Computed values

compound & symmetry & system & method & remark & result \\
\hline
fluorinated monoclinic HfO2(-111), with 18.3 F per nm² & - & surface F atom (bonded to 2 Hf; 1.1 Å below the adsorbate-free surface's top heavy atom; one of 2 alike) beside intact adsorbed aniline, coverage 0.76 per nm² & HSE06 ΔSCF on r2SCAN+rVV10 geometries & its lab check passed, but had no case like this; the surface is metastable, as it has a lower form; a bond of the surface opens & core-level F 1s binding energy (from the vacuum level of the adsorbate-free surface, calibrated to one measured line) 692.98 eV \\
LaAlO$_{3}$ (perovskite) & - & epitaxial (110) film at +2% misfit strain, C2/c symmetry, a$_{pc}$ ≤ b$_{pc}$, single-domain state at 0 K, strain held fixed & r2SCAN+rVV10 with PBEsol's Born charges and ε∞ & not checked against measurements & lowest principal static permittivity 25.3; middle principal static permittivity 29.0; highest principal static permittivity 32.5 \\
polar orthorhombic (Pca21) Hf0.5Zr0.5O2 with Er on 18.8% of the cation sites and compensating vacancies on 4.69% of the O sites & - & stress-free, one quasi-random Hf13Zr13Er6O61 cell & r2SCAN+rVV10 & the polar phase is strongly distorted; a more distorted form of the stress-free polar phase is lower & density 8.300 g/cm³; effective polar phonon frequency 272 cm-1 \\
oxidation of the Si–H bond in SiH$_{2}$F-H by HO$_{2}$⁻ in water & - & explicit solvation by 3 extra waters, 1 molar etchant, oxidation in more than one elementary step & ωB97M-V/SMD//B3LYP-D4 & this method missed its lab check & Gibbs energy of the reactant complex relative to the separated reactants (25 °C) 28.7 kJ/mol; Gibbs energy of the intermediate relative to the separated reactants (adduct, 25 °C) -35.8 kJ/mol; Gibbs energy of the product complex relative to the separated reactants (25 °C) -461.7 kJ/mol \\
hydroxylated (101) face of α-cristobalite SiO$_{2}$ with 4.9 OH nm⁻² present as single silanols & - & band of the Si-O stretch of OH bonded to Si (mixed with the bend of OH bonded to Si; motion of the slab's own bonds; 3 modes per cell) at the reacting site before the step Hf-O-H* + ZrCl4 → Hf-O-ZrCl3* + HCl (earlier: HfCl4 binds at O-H and loses Cl as HCl, then H2O replaces the grafted group's Cl with OH, releasing HCl (three times)), simulation cell of 1.6 nm² & r2SCAN+rVV10 & - & mean length of the stretching bonds 1.619 Å; Cartesian force constant between the bond's two atoms (along the bond) 27.6 eV/Å²; share of the named motion in the band 59 % \\
Os & P63/mmc & free-standing 0.71 nm thick (10-10) film, 6 atomic layers, both faces Os-terminated and cut 0.79 Å above the next layer, 300 K, current along [1-210] & RPBE on rescaled r2SCAN geometries & not checked against measurements; functionals differ widely on its moments & ballistic conductance per width (Fermi level shifted by -0.2 eV) 14.8 G₀/nm; ballistic conductance per width (Fermi level shifted by -0.1 eV) 16.1 G₀/nm; ballistic conductance per width (Fermi level shifted by +0.1 eV) 13.8 G₀/nm; ballistic conductance per width (Fermi level shifted by +0.2 eV) 13.3 G₀/nm \\
oxygen vacancy (V_O) close to the interface between amorphous Al$_{2}$O$_{3}$ and amorphous InGaZnO$_{4}$ & - & 1.4 Å into the amorphous Al2O3 from interface 2, total charge 0, reaction: the O vacancy + H2 → 2 H on its cations & DFT (r2SCAN) & one path at one site in one model; only H's modes are counted; not checked against measurements & zero-point correction to the forward barrier (with hydrogen) -0.069 eV; zero-point correction to the forward barrier (with deuterium) -0.049 eV; zero-point correction to the reverse barrier (with hydrogen) -0.060 eV; zero-point correction to the reverse barrier (with deuterium) -0.043 eV; zero-point correction to the reaction energy (with hydrogen) -0.009 eV; zero-point correction to the reaction energy (with deuterium) -0.006 eV \\
gas-phase reaction SnH3(iBu) → SnH2 + isobutane & - & - & PBE0-D3(BJ) & not checked against measurements & activation enthalpy at 298 K (one step) 215.1 kJ/mol; activation entropy at 298 K and 1 bar (one step) 3 J/(mol K) \\
the gas-phase oxidative addition Co(CH2CHCH2)(CO)2 + SiH2Cl2 → CoH(CH2CHCH2)(SiHCl2)(CO)2 & - & - & ωB97X-D3(BJ) & a species has a lower, rearranged form; the bond is only partly broken in the product & reaction entropy at 298 K and 1 bar -180.2 J/(mol K); zero-point contribution to the reaction enthalpy 7.7 kJ/mol \\
SiH$_{3}$SiH$_{2}$SiH$_{2}$ on (110)-oriented tetragonal MoSi$_{2}$ with a mixed Mo/Si terminating layer & - & - & rev-vdW-DF2 & this method missed its lab check; a bond is so stretched that an adsorbate may be little more than its pieces & formation energy (against SiH4(g) and H2(g)) -2.99 eV \\
bare Rh(111) surface & - & C atom (in C5H5; bonded to H and 2 C, and to Rh of the surface; one of 5 alike) of reacted MgCp2 (split into C5H5Mg (on Rh) and C5H5 (on Rh)), surface coverage 1.01 nm⁻² & r2SCAN+rVV10 & other products may be lower & bond length C-H 1.08 Å; shortest bond length C-C 1.43 Å; longest bond length C-C 1.47 Å; bond length C-Rh (to the surface) 2.17 Å; height above the adsorbate-free surface's top heavy atom 2.2 Å \\
hexagonal La$_{2}$O$_{3}$ & - & carbon on the lanthanum site, charge +3, spin 1, about C1 symmetry, nucleus: O with 1 C at 1.28 Å and 3 La at 2.67 to 3.18 Å, 3.13 Å from the atom with the most spin & r2SCAN on HSE06 geometries & a lower, rearranged state exists; not fully relaxed; the sign means little, as η is near 1 & quadrupole coupling eQVzz/h of ¹⁷O 6.59 MHz \\
In-Ga-Zn oxide (amorphous, 4:1:1 metal atomic ratio) & - & In atom (neighbours O at 2.02, 2.12, 2.25 and 2.43 Å; H at 1.80 Å; nearest metal In at 3.27 Å; 1.8 Å from the defect) at an O vacancy holding one H (charge 0; as H on metal; the missing O was bonded to 3 In and 1 Ga; nearest metals In at 2.1 Å, In at 2.4 Å, Ga at 2.6 Å, In at 3.0 Å and In at 3.0 Å) & DFT (r2SCAN) & not checked against measurements; a learned potential made the glass; this method's Ga and In couplings were 30 to 70% too small in two measured radicals; the isotropic part lacks core polarization; this form is never the stable one in HSE06 & isotropic ¹¹⁵In hyperfine coupling 124 MHz; principal ¹¹⁵In hyperfine value (smallest in size) 117 MHz; principal ¹¹⁵In hyperfine value (middle in size) 117 MHz; principal ¹¹⁵In hyperfine value (largest in size) 138 MHz \\
diamond cubic Si & Fd-3m & interstitial Li, in its lowest form at each charge & DD-r2SCAN & - & relaxation volume (charge +1, Fermi level at the valence band top) 6.3 Å³; relaxation volume (charge +1, Fermi level at the conduction band bottom) 3.6 Å³; slope of the formation energy with tensile biaxial strain in the (001) plane (charge +1, Fermi level at the valence band top) -49 meV/%; slope of the formation energy with tensile strain under uniaxial stress along [110] (charge +1, Fermi level at the valence band top) -23 meV/% \\
α-quartz GeO$_{2}$ & P3$_{1}$21 & nitrogen on the oxygen site, most stable configuration of each charge state & DD-r2SCAN & not checked against measurements & lowest principal value of the elastic dipole (positive if it expands the crystal) (charge -1, Fermi level at the valence band top) -1.9 eV; middle principal value of the elastic dipole (positive if it expands the crystal) (charge -1, Fermi level at the valence band top) 0.4 eV; highest principal value of the elastic dipole (positive if it expands the crystal) (charge -1, Fermi level at the valence band top) 2.1 eV \\
monoclinic InGaZnO$_{4}$ & P2/m & pair made of hydrogen at an interstitial site and tungsten on the indium site, ordered cation arrangement, at the In site with 6 O nearest neighbours, mean distance 2.19 Å, net magnetization 1 μB in charge state +3 and 2 μB in charge state +2 & HISS & the pair isn't bound at some charges; this method missed its lab check & transition level above valence band (+3/+2) 2.84 eV; transition level below conduction band (+3/+2) 1.21 eV \\